First-principles data

At the HSE06 level, an In vacancy near where Al2O3 meets the cation-terminated (001) face of In0.5Ga0.5As (9.3 Å into the In0.5Ga0.5As from interface 2, the lower cation-terminated (001) face of In0.5Ga0.5As against Al2O3, at a site bonded to 4 As) (remark: one site in one model; one charge is only metastable; this method missed its lab check) shows a transition level above valence band of In0.5Ga0.5As (-2/-3) of 0.64 eV, a transition level below conduction band of In0.5Ga0.5As (-2/-3) of -0.12 eV, a transition level above valence band of amorphous Al2O3 (-2/-3) of 2.51 eV and a transition level below conduction band of amorphous Al2O3 (-2/-3) of 2.93 eV.